DFT results

Formula; Symmetry; Case; Functional; Remark; Result; experiment
MgCd2SnO4 (magnesium cadmium tin oxide); Imm2, no. 44; at a pressure of 20 GPa; DFT (r2SCAN); -; N(E) within ~0.2 eV of E_F 0.084 states/eV per atom; -
MgNiZn10; Imm2; on the lattice of NiPdZn10; hybrid DFT (HSE06); -; N(E) within ~0.4 eV of E_F 0.166 states/eV per atom; -
Cs2InBr5 (cesium indium bromide); P4/mmm, no. 123; -; PBEsol+D3(BJ); -; m_e* 0.54 mₑ; -
KVBr6 (potassium vanadium bromide); F-43m, no. 216; -; LDA+U; -; volume 29.2 Å^3/atom; -
hexagonal diamond Sn; P63/mmc; -; DFT (r2SCAN); -; incompressibility 43 GPa; Sn (I41/amd): bulk modulus = 53 GPa
YLuPt2In4; Amm2; -; MACE-MPA-0 (machine-learned potential); -; E_form -0.72 eV atom⁻¹; -
PtS2O8; C2/m; -; r²SCAN+rVV10; -; "cell length a 9.575 angstrom; b-axis lattice constant 6.494 angstrom; lattice parameter c 4.553 angstrom; density 4.629 g/cm^3; average nearest-neighbour interatomic distance 1.525 angstrom; cell angle beta (conventional cell) 101.1 degrees"; -
AlIn5P2As4; P4mm, no. 99; -1% strain applied along the [110] axis; DFT (PBEsol); -; computed energy band gap 0.00 eV; -
rhombohedral S; R-3; +1.5% biaxial strain in the (0001) plane; rev-vdW-DF2; -; "directionally averaged hole effective mass (harmonic mean) 2.173 mₑ; ΔE vs. the undeformed cell 0.696 meV/atom; avg. in-plane stress (+ = tension) 0.535 GPa"; -
rock-salt PbTe; Fm-3m; -; RPA@r²SCAN; -; ΔE relative to the NiAs-type structure -39.92 meV/atom; -
Al2Ir2FeMnNb2; P-4m2, no. 115; -; DFT (r2SCAN); -; volume 14.2 Å^3/atom; -
ScC2 (scandium carbide); C2/m, no. 12; -; RPA@r²SCAN; doubtful: it includes the strain energy of another functional's geometry; E_form -0.31 eV atom⁻¹; -